According to transition-state theory on PBEsol with r2SCAN+rVV10's prefactor, a single Sn adatom on bare MgO(100) (remark: the same calculation in r2SCAN+rVV10 missed its lab check on barriers; assumes that the spin changes freely along the path) has a site-to-site jump frequency per path along the easiest direction at 25 °C of 360 s⁻¹, a site-to-site jump frequency per path along the easiest direction at 100 °C of 29000 s⁻¹, a site-to-site jump frequency per path along the easiest direction at 250 °C of 4.3e+06 s⁻¹ and a site-to-site jump frequency per path along the easiest direction at 400 °C of 6.9e+07 s⁻¹.